DFT results

According to harmonic transition-state theory on optB88-vdW//rev-vdW-DF2, IrF* dissociation to Ir* and F* on the Ir(211) surface (remark: the same calculation in rev-vdW-DF2 missed its lab check on barriers) has a lg(k$_{fwd}$/s⁻¹) at 200 °C of 4.0, a lg(k$_{fwd}$/s⁻¹) at 300 °C of 5.5, a lg(k$_{fwd}$/s⁻¹) at 400 °C of 6.5 and a base-10 logarithm of the per-site reverse rate constant in s⁻¹ at 300 °C and unit coverages of 9.2.
According to harmonic transition-state theory on r2SCAN+rVV10//rev-vdW-DF2, the reaction CH3C(CH3)CHC(CH3)CH3* → Hdmpd* + H* on Ru(0001) (Hdmpd: 2,4-dimethyl-1,3-pentadiene) (remark: the same calculation in rev-vdW-DF2 missed its lab check on barriers) has a lg(k$_{fwd}$/s⁻¹) at 200 °C of 9.4, a lg(k$_{fwd}$/s⁻¹) at 300 °C of 10.0, a lg(k$_{fwd}$/s⁻¹) at 400 °C of 10.5 and a base-10 logarithm of the per-site reverse rate constant in s⁻¹ at 300 °C and unit coverages of 3.7.
According to harmonic transition-state theory on rev-vdW-DF2, the reaction CH3CHCHCCH* → CH3CCHCCH* + H* on Mo(321) (remark: this method missed its lab check on barriers) has a lg(k$_{fwd}$/s⁻¹) at 200 °C of 10.2, a lg(k$_{fwd}$/s⁻¹) at 300 °C of 10.8, a lg(k$_{fwd}$/s⁻¹) at 400 °C of 11.2, a base-10 logarithm of the per-site reverse rate constant in s⁻¹ at 300 °C and unit coverages of 3.8 and a log10 of the reaction probability per gas-surface collision at 300 °C of 0.0.
At the harmonic transition-state theory on optB88-vdW//rev-vdW-DF2 level, the reaction CH3OH* → CH3* + OH* on Rh(211) (remark: the same calculation in rev-vdW-DF2 missed its lab check on barriers; a lower path, on which other bonds change too, may exist) shows a lg(k$_{fwd}$/s⁻¹) at 200 °C of -0.5, a lg(k$_{fwd}$/s⁻¹) at 300 °C of 1.8, a lg(k$_{fwd}$/s⁻¹) at 400 °C of 3.5, a base-10 logarithm of the per-site reverse rate constant in s⁻¹ at 300 °C and unit coverages of -6.1 and a log10 of the reaction probability per gas-surface collision at 300 °C of -6.9.